DFT results

[PBE0@PBE] aluminum tantalate [Pbcn], (010) surface, 16.9 Å thick film: ionization energy = 8.71 eV
[revPBE] ordered Sc₀.₅Al₀.₅N [C2/m], (010) surface, 4.5 Å thick film: ionization energy = 3.41 eV
[rSCAN] hydrophilite (calcium chloride), (001) surface, 4.1 Å thick film: ionization energy = 8.38 eV
[DFT (PBEsol)] sodium tetrachlorobismuthate, two-dimensional (2D) nanosheet: ionization energy = 7.51 eV
[HSE06+D3(BJ)] magnesium oxide [Fm3̄m], (001) surface, 17.0 Å thick film: ionization energy = 6.38 eV [measured: MgO (Fm-3m): ionisation energy 6.7 eV (MIES)]
[DFT (PBEsol)] In3Al2GaSe4Te2, sheet: ionization energy = 5.55 eV
[rev-vdW-DF2] ZrPt2Se3Te3 [Cm], sheet, 2 layers (remark: doubtful): ionization energy = 4.66 eV
[HSE03] In₂CS [P3m1], (112̄0) surface, 7.6 Å thick film: ionization energy = 5.17 eV
[DFT-LDA] GeSiO4 [I41md], (110) surface, 6.5 Å film: ionization energy = 8.78 eV
[DFT (PBEsol)] Hg₃STe₂ [P3m1], (112̄0) surface, 8.9 Å thick film (remark: doubtful: the cells may differ in a second way, such as a distortion that only some of them made, so their differences needn't come from the stated change): ionization energy = 5.07 eV
[DFT (PBE)] wurtzite aluminum phosphide [P6₃mc], (101̄0) surface, 16.7 Å thick film: ionization energy = 5.67 eV
[DFT (PBE)] hexagonal Gd2O3 [P-3m1], (0001) surface, 6.0 Å film: ionization energy = 5.86 eV
[PBE+D3(BJ)] Sn₃SSe₅ [Cm], two-dimensional (2D) nanosheet, 4-layer-thick film (remark: doubtful): ionization energy = 5.82 eV
[PBE0@PBE] skippenite (Bi₂Se₂Te), two-dimensional (2D) nanosheet, 3-layer-thick film: ionization energy = 6.02 eV
[DFT-LDA] ordered In₀.₅Ga₀.₅Se [Pm], two-dimensional (2D) nanosheet, 1 layer thick: ionization energy = 5.92 eV
[r2SCAN meta-GGA] KYS₂ [R3̄m], (112̄0) surface, 10.1 Å thick film: ionization energy = 4.65 eV
[DFT (PBE)] 2H delafossite GaCuO₂, (101̄0) surface, 5.2 Å thick film: ionization energy = 5.07 eV
[vdW-DF-C09] BiSbTe₃ [C2/m], two-dimensional (2D) nanosheet, 2-layer-thick film: ionization energy = 4.91 eV
[PBE+D3(BJ)] tungsten dioxide [R3m], two-dimensional (2D) nanosheet, 4-layer-thick film: ionization energy = 6.11 eV
[DFT-LDA] ordered Cd₀.₇₅Hg₀.₂₅Cl₁.₂₅Br₀.₇₅ [Cm], two-dimensional (2D) nanosheet, 1 layer thick: ionization energy = 7.68 eV
[WC] LaYO3 [P21/m], (010) surface, 3.8 Å film: ionization energy = 4.46 eV
[r2SCAN meta-GGA] rock-salt potassium fluoride, (001) surface, 10.6 Å thick film: ionization energy = 6.37 eV [measured: KF (Fm-3m): ionisation energy 10.44 eV (photoelectric threshold)]
[r²SCAN+D3(BJ)] Hf₂TiS₆ [C2/m], two-dimensional (2D) nanosheet, 1 layer thick: ionization energy = 6.50 eV
[DFT (PBE)] zinc silicon nitride [P3m1], (112̄0) surface, 9.1 Å thick film: ionization energy = 5.10 eV
[DFT (PBE)] Cd₃SeTe₂ [Imm2], (010) surface, 20.6 Å thick film: ionization energy = 5.33 eV
[DFT (PBE)] matlockite-type BaFI [P4/nmm], (100) surface, 9.2 Å thick film: ionization energy = 5.05 eV
[DFT (PBEsol)] GaTaC2 [R3m], (11-20) surface, 8.6 Å film: ionization energy = 4.30 eV
[r²SCAN+D3(BJ)] aluminum chloride [C2/m], two-dimensional (2D) nanosheet, 3-layer-thick film: ionization energy = 8.16 eV
[HSEsol] GeSi₅ [Imm2], (100) surface, H-terminated 5.8 Å slab: ionization energy = 5.28 eV
[DFT (PBEsol)] InGaAsBi [R3m], (112̄0) surface, 6.6 Å thick film: ionization energy = 4.48 eV
[HSE06 hybrid DFT] ordered HfSe₀.₇₅S₀.₂₅Te, two-dimensional (2D) nanosheet (remark: doubtful: the step to a band edge, which was taken from another method's bands, may not hold here): ionization energy = 4.93 eV
[WC] AuScO2 [P63/mmc], (10-10) surface, 13.9 Å film: ionization energy = 5.21 eV